{"formula": "Ti5NiRh4", "sg": "P4/mmm, no. 123", "xc": "r²SCAN", "remark": "elastically unstable", "C11 [GPa]": 190, "C12 [GPa]": 223, "C13 [GPa]": 173, "C33 [GPa]": 236, "C44 [GPa]": 59.8, "C66 [GPa]": 61.5}
{"formula": "FeCr2Ti3(PO4)6", "sg": "P1, no. 1", "xc": "r2SCAN+U", "C45 [GPa]": 3.5, "C46 [GPa]": 4.2, "C56 [GPa]": 1.5}